O⁻ formation from gaseous MnO2F by electron-induced ion-pair dissociation, leaving MnOF⁺ by PBE0-D3(BJ)//ωB97X-D3(BJ) (remark: not checked against measurements; a ground state's spin is unsure) -> reaction threshold energy from thermochemistry at 0 K 12.30 eV
the gas-phase dissociative electron attachment e⁻ + ScH2(OH) → ScH(OH)⁻ + H by B2GP-PLYP-D3(BJ)//ωB97X-D3(BJ) (remark: not checked against measurements) -> reaction threshold energy from thermochemistry at 0 K 2.39 eV